Relaxed structures from a DFT study of a Si vacancy near the interface of Al2O3 on 4H-SiC(0001)

They can include metastable forms and reference structures, such as a clean host or a free molecule. Learned potentials proposed many of the starting structures, and made any amorphous part.

A periodic cell (Al50C75H4O81Si74), relaxed in r2SCAN:
284
Lattice="11.0974 0 0 -0.4268 11.0892 0 0.2194 0.2714 24.2736" pbc="T T T"
C 8.171 0.792 0.115
C 10.32 3.074 0.215
C 7.307 3.74 0.203
C 4.274 4.431 0.166
C 6.477 6.65 0.213
C 0.433 8.2 0.206
C 8.673 8.909 0.247
C 5.577 9.623 0.169
C 0.051 0.086 0.286
C 5.167 1.51 0.305
C 3.421 7.506 0.265
C 2.579 10.47 0.281
C 2.205 2.33 0.372
C 1.286 5.23 0.372
C 9.455 5.973 0.419
Si 6.478 0.259 0.798
Si 8.6 2.515 0.786
Si 5.601 3.263 0.835
Si 4.733 6.182 0.758
Si 6.885 8.394 0.78
Si 8.995 10.677 0.849
Si 0.452 1.834 0.882
Si 7.724 5.443 0.893
Si 1.699 7.008 0.866
Si 3.917 9.199 0.893
Si 0.866 9.893 0.883
Si 3.486 1.066 0.977
Si 2.632 4.048 0.999
Si 10.7 4.734 1.049
Si 9.908 7.693 0.984
C 6.469 0.289 2.714
C 8.602 2.515 2.717
C 5.603 3.262 2.74
C 4.734 6.218 2.696
C 6.906 8.431 2.699
C 9.024 10.661 2.746
C 3.473 1.052 2.819
C 0.493 1.797 2.775
C 2.619 4.017 2.843
C 7.732 5.465 2.777
C 1.75 6.959 2.77
C 9.882 7.701 2.835
C 3.888 9.195 2.766
C 0.913 9.92 2.773
C 10.719 4.734 2.877
Si 1.76 0.551 3.42
Si 9.872 1.296 3.391
Si 6.894 2.021 3.357
Si 3.916 2.781 3.432
Si 8.997 4.23 3.425
Si 6.019 4.99 3.38
Si 3.048 5.752 3.415
Si 8.16 7.198 3.4
Si 5.186 7.94 3.353
Si 2.186 8.683 3.409
Si 10.299 9.435 3.417
Si 7.318 10.154 3.369
Si 4.344 10.901 3.406
Si 0.912 3.504 3.46
Si 0.06 6.472 3.458
C 1.774 0.548 5.312
C 9.883 1.295 5.292
C 6.894 2.021 5.263
C 3.914 2.768 5.314
C 0.921 3.502 5.335
C 9.015 4.242 5.306
C 6.029 4.991 5.278
C 3.052 5.733 5.309
C 0.062 6.466 5.332
C 8.165 7.206 5.287
C 5.183 7.941 5.26
C 2.191 8.678 5.298
C 10.304 9.434 5.304
C 7.319 10.152 5.265
C 4.334 10.895 5.288
Si 6.469 0.289 5.901
Si 3.491 1.037 5.933
Si 0.496 1.775 5.944
Si 8.593 2.52 5.915
Si 5.629 3.264 5.911
Si 2.634 4 5.94
Si 10.727 4.736 5.943
Si 7.739 5.486 5.917
Si 4.762 6.225 5.924
Si 1.77 6.957 5.946
Si 9.87 7.705 5.929
Si 6.885 8.435 5.919
Si 3.903 9.168 5.922
Si 0.916 9.909 5.936
Si 9.016 10.659 5.919
C 6.464 0.266 7.775
C 3.509 1.032 7.827
C 0.513 1.769 7.833
C 8.599 2.523 7.796
C 5.643 3.265 7.796
C 2.641 3.987 7.827
C 10.735 4.731 7.826
C 7.756 5.494 7.795
C 4.768 6.219 7.813
C 1.768 6.939 7.828
C 9.875 7.709 7.807
C 6.884 8.433 7.796
C 3.892 9.162 7.801
C 0.916 9.902 7.822
C 9.012 10.664 7.808
Si 8.126 0.798 8.406
Si 5.252 1.517 8.407
Si 10.311 2.996 8.436
Si 7.347 3.788 8.434
Si 4.356 4.488 8.431
Si 9.458 5.989 8.443
Si 8.57 8.932 8.441
Si 10.725 11.128 8.442
Si 2.239 2.254 8.464
Si 1.352 5.21 8.456
Si 6.478 6.714 8.466
Si 3.477 7.44 8.459
Si 0.484 8.171 8.455
Si 5.594 9.632 8.521
Si 2.631 10.39 8.451
C 8.013 0.887 10.298
C 5.41 1.552 10.3
C 10.324 2.98 10.326
C 7.381 3.827 10.348
C 4.363 4.468 10.329
C 9.488 6.004 10.32
C 8.549 8.933 10.319
C 5.521 9.463 10.312
C 10.676 11.117 10.329
C 2.314 2.216 10.395
C 1.358 5.161 10.361
C 6.495 6.662 10.356
C 3.423 7.377 10.354
C 0.484 8.152 10.358
C 2.614 10.38 10.355
Si 3.673 0.956 10.941
Si 0.527 1.735 10.913
Si 8.592 2.549 10.89
Si 5.698 3.303 10.891
Si 2.675 3.969 10.946
Si 10.728 4.724 10.939
Si 4.779 6.207 10.937
Si 3.895 9.097 10.921
Si 8.882 10.665 10.9
O 6.625 0.896 10.956
Si 7.821 5.543 11.028
Si 1.744 6.881 10.96
Si 9.848 7.738 10.961
Si 6.817 8.425 10.985
Si 0.889 9.88 10.953
H 0.536 1.7 12.392
H 4.73 6.163 12.433
O 10.66 4.691 12.53
O 8.988 10.771 12.534
O 3.903 0.97 12.616
O 8.451 2.513 12.56
O 5.694 3.254 12.582
O 2.839 4.02 12.646
O 1.778 6.824 12.641
O 9.719 7.922 12.624
O 6.876 8.259 12.597
O 3.666 9.116 12.605
O 0.847 9.699 12.613
O 8.065 5.666 12.68
Al 3.935 10.601 13.52
Al 4.17 3.138 13.588
Al 9.385 4.216 13.637
Al 8.089 7.442 13.55
Al 9.512 1.117 13.697
Al 1.895 8.433 13.672
Al 10.072 9.475 13.678
Al 6.959 2.546 13.793
Al 2.511 5.468 13.918
O 10.296 2.673 14.14
O 10.377 11.154 14.413
O 7.839 1.05 14.482
O 7.79 3.85 14.642
O 8.623 8.952 14.61
O 2.608 10.078 14.626
O 5.197 2.138 14.663
O 3.968 4.542 14.749
O 2.796 7.117 14.742
O 0.385 8.8 14.792
O 1.977 1.627 14.868
Al 0.98 11.023 14.873
Al 0.692 2.802 15.043
O 1.276 4.554 14.971
O 9.788 5.321 15.042
O 5.067 10.5 15.005
O 7.598 6.852 15.238
Al 6.615 11.211 15.711
Al 7.99 5.209 15.753
Al 0.151 5.511 15.991
Al 3.793 9.629 16.086
Al 4.699 1.463 16.212
Al 8.099 8.418 16.213
Al 4.445 4.469 16.449
Al 2.8 7.197 16.5
O 10.935 2.422 16.627
O 0.944 6.927 16.648
Al 0.317 8.644 16.628
O 0.531 10.689 16.627
O 6.225 4.42 16.788
O 4.516 8.038 16.802
O 6.366 1.402 16.86
O 2.29 8.914 16.876
O 7.287 10.05 16.85
O 3.454 11.166 16.971
O 4.013 2.835 17.126
O 9.647 8.484 17.162
O 8.914 5.12 17.325
O 3.24 5.587 17.29
Al 0.202 0.981 17.564
O 0.355 4.719 17.644
Al 6.828 2.964 17.693
O 7.259 7.474 17.708
Al 10.031 3.602 17.754
Al 1.893 10.483 17.844
O 8.513 2.663 18.079
Al 5.599 7.803 18.206
O 1.83 1.136 18.35
Al 1.872 5.197 18.436
Al 8.636 6.538 18.362
O 9.617 11.247 18.525
Al 3.262 2.151 18.577
O 0.549 9.094 18.613
Al 7.087 10.345 18.655
O 5.508 9.512 18.867
Al 9.87 9.127 18.994
O 10.624 2.626 19.221
O 2.37 3.585 19.217
O 2.665 10.043 19.342
Al 9.123 1.487 19.396
O 6.142 3.48 19.356
O 9.809 7.284 19.436
O 7.343 0.843 19.528
O 4.585 1.211 19.455
O 5.334 6.484 19.511
O 8.142 9.327 19.595
O 1.674 6.468 19.689
Al 4.282 10.492 19.674
O 8.117 5.546 19.752
Al 1.756 8.45 19.827
Al 6.458 5.142 19.934
Al 0.996 2.859 20.115
Al 5.899 2.068 20.452
O 3.368 8.167 20.586
Al 9.418 6.309 20.924
O 10.177 9.742 20.907
O 1.506 1.382 21.026
Al 4.402 6.922 21.066
O 9.602 1.19 21.193
O 0.658 4.204 21.179
Al 1.493 5.832 21.434
Al 8.502 9.207 21.396
O 4.502 10.352 21.433
Al 11.139 0.283 21.483
O 1.343 9.11 21.515
O 4.409 2.567 21.594
O 3.409 5.488 21.594
O 11.01 6.859 21.74
O 8.267 7.42 21.708
O 7.193 2.354 21.782
O 6.435 5.163 21.772
O 5.717 7.902 21.846
O 9.237 4.707 22.005
Al 3.007 9.35 22.04
O 7.261 10.384 21.957
Al 2.967 1.453 22.124
Al 8.252 0.963 22.382
Al 7.646 3.972 22.513
Al -0.005 8.523 22.547
Al 5.747 9.62 22.48
Al 3.928 4.078 22.611
Al 6.871 6.802 22.562
Al 10.831 4.217 22.734
O 2.742 10.971 23.027
O 0.387 0.371 23.133
O 3.501 8.039 23.105
O 9.374 9.165 23.1
O 2.591 2.832 23.168
O 1.224 5.266 23.215
H 5.36 1.773 23.484
H 9.728 6.294 23.605

A periodic cell (Al50C75H4O81Si74), relaxed in r2SCAN:
284
Lattice="11.0974 0 0 -0.4268 11.0892 0 0.2194 0.2714 24.2736" pbc="T T T"
C 8.168 0.792 0.114
C 10.316 3.074 0.213
C 7.303 3.74 0.204
C 4.271 4.431 0.167
C 6.474 6.649 0.214
C 0.43 8.198 0.205
C 8.67 8.907 0.246
C 5.575 9.622 0.169
C 0.049 0.085 0.284
C 5.164 1.51 0.305
C 3.418 7.505 0.269
C 2.578 10.469 0.281
C 2.203 2.33 0.371
C 1.283 5.229 0.372
C 9.45 5.971 0.419
Si 6.475 0.259 0.797
Si 8.597 2.515 0.786
Si 5.598 3.263 0.836
Si 4.73 6.181 0.761
Si 6.883 8.393 0.781
Si 8.992 10.676 0.846
Si 0.449 1.834 0.879
Si 7.72 5.443 0.897
Si 1.696 7.007 0.867
Si 3.915 9.199 0.895
Si 0.864 9.891 0.88
Si 3.483 1.066 0.977
Si 2.629 4.047 0.999
Si 10.697 4.733 1.049
Si 9.904 7.691 0.983
C 6.465 0.29 2.714
C 8.597 2.517 2.716
C 5.598 3.262 2.742
C 4.732 6.216 2.702
C 6.902 8.431 2.701
C 9.021 10.661 2.742
C 3.469 1.051 2.82
C 0.489 1.798 2.771
C 2.615 4.017 2.844
C 7.726 5.466 2.782
C 1.747 6.959 2.771
C 9.876 7.698 2.834
C 3.887 9.195 2.767
C 0.912 9.918 2.768
C 10.716 4.735 2.876
Si 1.753 0.551 3.415
Si 9.867 1.297 3.388
Si 6.89 2.022 3.357
Si 3.911 2.78 3.434
Si 8.994 4.232 3.427
Si 6.015 4.986 3.388
Si 3.044 5.751 3.416
Si 8.155 7.199 3.404
Si 5.183 7.939 3.355
Si 2.184 8.684 3.407
Si 10.297 9.433 3.409
Si 7.314 10.155 3.367
Si 4.341 10.902 3.406
Si 0.907 3.504 3.46
Si 0.057 6.472 3.458
C 1.762 0.548 5.304
C 9.874 1.297 5.284
C 6.889 2.025 5.261
C 3.906 2.766 5.317
C 0.915 3.503 5.335
C 9.011 4.249 5.306
C 6.022 4.983 5.292
C 3.047 5.733 5.309
C 0.06 6.468 5.332
C 8.156 7.208 5.298
C 5.179 7.938 5.267
C 2.192 8.68 5.298
C 10.304 9.43 5.289
C 7.315 10.154 5.261
C 4.332 10.897 5.29
Si 6.472 0.299 5.897
Si 3.475 1.034 5.926
Si 0.482 1.776 5.941
Si 8.589 2.526 5.918
Si 5.62 3.25 5.926
Si 2.626 4 5.941
Si 10.723 4.739 5.946
Si 7.732 5.484 5.927
Si 4.756 6.218 5.928
Si 1.767 6.959 5.944
Si 9.868 7.708 5.927
Si 6.878 8.443 5.919
Si 3.902 9.171 5.919
Si 0.91 9.909 5.928
Si 9.02 10.656 5.909
C 6.489 0.299 7.77
C 3.483 1.027 7.813
C 0.494 1.773 7.826
C 8.592 2.541 7.784
C 5.628 3.24 7.826
C 2.633 3.99 7.829
C 10.733 4.741 7.827
C 7.741 5.496 7.811
C 4.761 6.21 7.821
C 1.771 6.948 7.828
C 9.869 7.709 7.805
C 6.871 8.45 7.814
C 3.902 9.17 7.816
C 0.914 9.897 7.81
C 9.025 10.652 7.773
Si 5.22 1.48 8.422
Si 10.296 3.006 8.448
Si 7.337 3.774 8.45
Si 4.351 4.471 8.445
Si 9.451 5.991 8.447
Si 8.583 8.95 8.435
Si 5.608 9.71 8.447
Si 2.609 10.396 8.447
Si 10.726 11.128 8.441
Si 8.195 0.812 8.458
Si 2.211 2.259 8.453
Si 1.348 5.219 8.457
Si 6.467 6.727 8.46
Si 3.48 7.44 8.45
Si 0.479 8.175 8.451
C 8.324 0.872 10.225
C 5.209 1.355 10.326
C 10.325 3.037 10.332
C 4.383 4.412 10.345
C 9.471 6.015 10.322
C 8.58 8.97 10.313
C 10.766 11.106 10.325
C 2.231 2.256 10.379
C 7.357 3.815 10.364
C 1.371 5.199 10.363
C 6.464 6.777 10.351
C 3.47 7.41 10.355
C 0.485 8.152 10.353
C 5.508 9.8 10.372
C 2.592 10.386 10.36
Si 0.484 1.759 10.9
Si 8.596 2.495 10.866
Si 5.711 3.159 10.903
Si 2.659 3.979 10.945
Si 10.726 4.748 10.945
Si 4.792 6.19 10.947
Si 3.851 9.14 10.942
Si 8.985 10.72 10.866
Si 3.492 1.002 10.957
Si 7.792 5.574 11.027
Si 1.758 6.908 10.959
Si 9.845 7.744 10.96
Si 6.873 8.548 11.008
Si 0.896 9.87 10.955
O 5.421 11.204 11.035
H 0.512 1.709 12.381
H 4.742 6.157 12.441
O 10.64 4.732 12.538
O 9.074 10.764 12.521
O 8.463 2.509 12.561
O 5.676 3.135 12.587
O 2.813 4.003 12.639
O 1.804 6.844 12.634
O 9.714 7.93 12.622
O 6.88 8.369 12.607
O 3.732 9.199 12.6
O 0.866 9.675 12.614
O 3.728 1.085 12.658
O 7.998 5.738 12.669
Al 8.081 7.475 13.543
Al 3.927 10.695 13.514
Al 4.085 2.977 13.566
Al 9.399 4.182 13.643
Al 9.532 1.111 13.676
Al 1.855 8.418 13.702
Al 10.078 9.493 13.671
Al 6.969 2.532 13.798
Al 2.534 5.431 13.922
O 10.313 2.667 14.144
O 10.405 11.165 14.427
O 7.856 1.04 14.478
O 7.789 3.855 14.627
O 8.626 8.973 14.611
O 2.604 10.095 14.614
O 5.18 2.055 14.664
O 3.955 4.455 14.729
O 2.803 7.097 14.742
O 0.371 8.768 14.796
O 2.006 1.659 14.883
Al 1.001 11.058 14.887
O 1.274 4.557 14.975
O 9.787 5.307 15.043
O 5.072 10.488 14.995
Al 0.698 2.811 15.057
O 7.605 6.866 15.231
Al 7.996 5.217 15.739
Al 6.621 11.2 15.701
Al 0.149 5.512 15.992
Al 3.8 9.618 16.065
Al 4.713 1.443 16.241
Al 8.106 8.423 16.211
Al 4.442 4.441 16.428
Al 2.808 7.186 16.5
O 10.942 2.416 16.632
Al 0.322 8.637 16.63
O 0.546 10.691 16.627
O 0.951 6.919 16.658
O 6.222 4.407 16.773
O 4.519 8.028 16.798
O 6.385 1.394 16.864
O 2.293 8.907 16.858
O 7.288 10.045 16.851
O 3.467 11.143 16.975
O 4.025 2.819 17.141
O 9.652 8.484 17.162
O 8.908 5.117 17.321
O 3.243 5.568 17.276
Al 0.211 0.977 17.572
O 0.352 4.716 17.644
Al 6.834 2.964 17.69
O 7.262 7.471 17.705
Al 10.032 3.598 17.755
Al 1.906 10.473 17.841
O 8.517 2.661 18.083
Al 5.603 7.797 18.201
O 1.842 1.127 18.354
Al 1.873 5.192 18.429
Al 8.635 6.533 18.36
O 9.624 11.241 18.528
Al 3.266 2.149 18.59
O 0.554 9.088 18.61
Al 7.087 10.34 18.653
O 5.511 9.504 18.869
Al 9.873 9.123 18.992
O 10.629 2.618 19.22
O 2.369 3.583 19.218
O 2.671 10.029 19.339
Al 9.127 1.48 19.396
O 6.145 3.476 19.354
O 9.809 7.28 19.433
O 7.346 0.838 19.53
O 4.588 1.203 19.459
O 5.335 6.479 19.509
O 8.144 9.324 19.593
O 1.677 6.462 19.685
Al 4.286 10.484 19.674
O 8.117 5.542 19.751
Al 1.757 8.444 19.828
Al 6.459 5.137 19.933
Al 0.997 2.858 20.118
Al 5.904 2.063 20.45
O 3.365 8.157 20.593
Al 9.419 6.306 20.922
O 10.178 9.736 20.907
O 1.508 1.38 21.027
Al 4.405 6.915 21.064
O 9.604 1.186 21.193
O 0.656 4.202 21.18
Al 1.495 5.829 21.432
Al 8.501 9.204 21.394
O 4.502 10.344 21.432
Al 11.141 0.278 21.482
O 1.343 9.11 21.515
O 4.41 2.565 21.592
O 3.41 5.483 21.593
O 11.011 6.857 21.736
O 8.267 7.416 21.706
O 7.194 2.352 21.782
O 6.434 5.16 21.771
O 5.717 7.897 21.846
O 9.235 4.706 22.005
Al 3.008 9.345 22.042
O 7.26 10.38 21.957
Al 2.97 1.45 22.124
Al 8.252 0.96 22.381
Al 7.645 3.97 22.514
Al -0.007 8.521 22.544
Al 5.747 9.616 22.481
Al 3.93 4.076 22.611
Al 6.87 6.798 22.563
Al 10.829 4.218 22.734
O 2.745 10.969 23.027
O 0.388 0.367 23.131
O 3.502 8.038 23.11
O 9.371 9.162 23.099
O 2.593 2.83 23.167
O 1.223 5.265 23.214
H 5.357 1.774 23.484
H 9.719 6.29 23.605

A periodic cell (Al50C75H4O81Si74), relaxed in r2SCAN:
284
Lattice="11.0974 0 0 -0.4268 11.0892 0 0.2194 0.2714 24.2736" pbc="T T T"
C 8.163 0.791 0.115
C 10.311 3.074 0.216
C 7.298 3.74 0.206
C 4.263 4.432 0.167
C 6.468 6.649 0.215
C 0.423 8.203 0.204
C 8.664 8.909 0.25
C 5.569 9.622 0.17
C 0.043 0.086 0.288
C 5.157 1.509 0.306
C 3.412 7.504 0.268
C 2.571 10.469 0.282
C 2.197 2.33 0.373
C 1.276 5.23 0.375
C 9.444 5.974 0.423
Si 6.468 0.258 0.797
Si 8.591 2.515 0.787
Si 5.59 3.263 0.833
Si 4.722 6.181 0.758
Si 6.876 8.393 0.782
Si 0.442 1.834 0.884
Si 7.714 5.443 0.897
Si 1.687 7.009 0.866
Si 3.906 9.198 0.893
Si 0.856 9.892 0.884
Si 8.985 10.677 0.851
Si 3.474 1.065 0.978
Si 2.621 4.048 1
Si 9.898 7.695 0.985
Si 10.688 4.734 1.052
C 6.452 0.288 2.716
C 8.585 2.514 2.718
C 5.583 3.261 2.739
C 4.716 6.215 2.697
C 6.889 8.429 2.703
C 3.454 1.05 2.821
C 0.474 1.795 2.78
C 2.6 4.015 2.846
C 7.715 5.463 2.782
C 1.73 6.958 2.773
C 9.864 7.702 2.84
C 3.87 9.193 2.766
C 0.894 9.919 2.776
C 9.006 10.66 2.751
C 10.7 4.734 2.882
Si 1.74 0.549 3.423
Si 9.851 1.293 3.396
Si 6.876 2.022 3.353
Si 3.896 2.778 3.432
Si 8.977 4.227 3.43
Si 6 4.987 3.38
Si 3.028 5.75 3.414
Si 8.142 7.196 3.404
Si 5.167 7.937 3.351
Si 2.165 8.682 3.409
Si 10.28 9.435 3.425
Si 7.3 10.151 3.371
Si 4.325 10.899 3.404
Si 0.891 3.502 3.463
Si 0.039 6.472 3.464
C 1.747 0.546 5.316
C 9.852 1.29 5.301
C 6.868 2.025 5.254
C 3.887 2.764 5.316
C 0.891 3.498 5.339
C 8.987 4.238 5.317
C 6.003 4.987 5.279
C 3.023 5.729 5.309
C 0.032 6.465 5.342
C 8.139 7.203 5.293
C 5.157 7.933 5.258
C 2.165 8.675 5.298
C 10.28 9.435 5.319
C 7.294 10.148 5.269
C 4.308 10.892 5.287
Si 6.444 0.294 5.888
Si 3.463 1.032 5.933
Si 0.464 1.77 5.946
Si 8.561 2.514 5.923
Si 5.602 3.26 5.908
Si 2.603 3.996 5.938
Si 7.709 5.483 5.922
Si 4.734 6.218 5.921
Si 1.742 6.955 5.947
Si 9.838 7.707 5.944
Si 6.852 8.431 5.919
Si 3.882 9.162 5.915
Si 0.897 9.907 5.947
Si 8.985 10.655 5.934
Si 10.698 4.733 5.95
C 6.435 0.3 7.744
C 3.475 1.025 7.829
C 0.47 1.76 7.834
C 8.558 2.518 7.816
C 5.607 3.263 7.798
C 2.602 3.978 7.824
C 10.698 4.727 7.835
C 7.717 5.492 7.806
C 4.732 6.205 7.811
C 1.736 6.937 7.829
C 9.831 7.716 7.829
C 6.84 8.424 7.795
C 3.867 9.148 7.79
C 0.901 9.9 7.839
C 8.971 10.658 7.834
Si 8.085 0.797 8.43
Si 5.209 1.525 8.401
Si 10.27 2.988 8.443
Si 7.304 3.786 8.446
Si 4.315 4.473 8.428
Si 3.449 7.433 8.447
Si 2.193 2.245 8.456
Si 1.318 5.206 8.457
Si 9.418 5.988 8.45
Si 6.434 6.712 8.467
Si 0.451 8.17 8.461
Si 8.505 8.929 8.475
Si 5.571 9.686 8.486
Si 2.633 10.376 8.472
Si 10.697 11.115 8.453
C 5.325 1.478 10.311
C 10.254 2.953 10.332
C 4.313 4.409 10.324
C 9.437 6.004 10.325
C 3.438 7.371 10.337
C 10.676 11.083 10.338
C 7.91 0.794 10.361
C 2.233 2.205 10.379
C 7.32 3.819 10.364
C 1.322 5.164 10.36
C 6.415 6.669 10.364
C 0.442 8.15 10.359
C 8.389 8.944 10.366
C 2.729 10.341 10.383
C 6.439 0.596 10.869
Si 0.469 1.717 10.914
Si 8.513 2.517 10.908
Si 5.65 3.257 10.916
Si 10.681 4.719 10.94
Si 4.723 6.139 10.935
Si 8.865 10.644 10.94
Si 3.578 0.985 10.954
Si 2.615 3.947 10.951
Si 7.774 5.551 11.047
Si 1.728 6.892 10.964
Si 9.777 7.744 10.971
Si 4.112 8.992 11.02
Si 0.93 9.854 10.958
Si 6.569 8.396 11.135
O 5.779 11.045 11.983
H 0.495 1.695 12.391
H 4.671 6.105 12.43
O 10.626 4.692 12.527
O 3.763 1.091 12.642
O 8.403 2.493 12.57
O 5.636 3.175 12.593
O 2.782 3.979 12.635
O 1.812 6.834 12.633
O 9.719 7.921 12.629
O 0.873 9.688 12.607
O 9.019 10.771 12.564
O 8.043 5.67 12.688
O 6.848 8.205 12.711
O 3.664 9.113 12.661
Al 4.176 10.689 13.391
Al 4.027 2.914 13.579
Al 8.134 7.441 13.594
Al 9.551 1.104 13.729
Al 9.371 4.216 13.652
Al 2.002 8.471 13.656
Al 10.163 9.47 13.695
Al 6.937 2.533 13.829
Al 2.555 5.441 13.91
O 10.302 2.681 14.135
O 10.481 11.175 14.39
O 7.9 1.069 14.533
O 7.783 3.855 14.644
O 8.701 8.954 14.63
O 2.706 10.171 14.58
O 5.209 2.039 14.655
O 3.95 4.426 14.725
O 2.869 7.097 14.725
O 2.056 1.729 14.814
O 0.463 8.778 14.778
Al 1.099 11.096 14.844
Al 0.708 2.84 15.026
O 1.276 4.582 14.954
O 5.17 10.461 14.985
O 9.79 5.321 15.051
O 7.635 6.862 15.27
Al 6.667 11.199 15.724
Al 7.983 5.205 15.774
Al 0.168 5.536 15.981
Al 3.843 9.641 16.011
Al 4.753 1.449 16.242
Al 8.15 8.427 16.23
Al 4.46 4.446 16.415
Al 2.854 7.2 16.48
O 10.982 2.421 16.615
Al 0.38 8.652 16.606
O 0.61 10.727 16.593
O 0.995 6.928 16.651
O 6.249 4.417 16.773
O 4.556 8.042 16.793
O 2.334 8.925 16.826
O 6.415 1.4 16.873
O 7.34 10.048 16.87
O 3.521 11.148 16.967
O 4.062 2.825 17.139
O 9.705 8.497 17.157
O 8.925 5.11 17.335
O 3.274 5.578 17.27
Al 0.26 0.985 17.559
O 0.373 4.729 17.63
Al 6.863 2.967 17.695
Al 10.064 3.599 17.743
O 7.297 7.48 17.725
Al 1.959 10.486 17.817
O 8.549 2.657 18.072
Al 5.629 7.806 18.198
O 1.886 1.138 18.347
Al 1.894 5.212 18.414
Al 8.659 6.526 18.372
O 9.679 11.247 18.527
Al 3.299 2.167 18.591
O 0.591 9.1 18.595
Al 7.115 10.343 18.664
O 5.544 9.507 18.882
Al 9.91 9.125 18.978
O 10.66 2.625 19.209
O 2.392 3.598 19.213
O 2.702 10.036 19.325
Al 9.161 1.481 19.386
O 6.17 3.482 19.354
O 9.833 7.282 19.435
O 7.379 0.844 19.529
O 4.617 1.212 19.46
O 5.355 6.484 19.507
O 8.187 9.338 19.595
O 1.694 6.471 19.683
Al 4.312 10.49 19.674
O 8.137 5.543 19.762
Al 1.786 8.455 19.816
Al 6.477 5.144 19.936
Al 1.022 2.868 20.113
Al 5.922 2.072 20.453
O 3.39 8.167 20.586
Al 9.434 6.312 20.928
O 10.205 9.733 20.93
O 1.522 1.386 21.026
Al 4.418 6.916 21.057
O 9.62 1.191 21.189
O 0.668 4.207 21.179
Al 1.501 5.838 21.43
Al 8.518 9.209 21.395
O 4.512 10.356 21.436
Al 11.156 0.287 21.482
O 1.365 9.109 21.506
O 4.416 2.573 21.593
O 3.416 5.49 21.593
O 11.021 6.864 21.741
O 8.275 7.421 21.707
O 7.204 2.356 21.785
O 6.445 5.165 21.773
O 5.724 7.902 21.849
O 9.245 4.709 22.013
Al 3.023 9.348 22.039
O 7.269 10.384 21.953
Al 2.981 1.451 22.124
Al 8.263 0.963 22.376
Al 7.653 3.975 22.516
Al -0.001 8.54 22.531
Al 5.757 9.621 22.48
Al 3.925 4.08 22.611
Al 6.878 6.804 22.564
Al 10.839 4.215 22.733
O 2.745 10.968 23.029
O 0.386 0.371 23.136
O 3.498 8.036 23.109
O 9.369 9.168 23.106
O 2.592 2.827 23.169
O 1.226 5.262 23.216
H 5.349 1.77 23.485
H 9.718 6.295 23.61
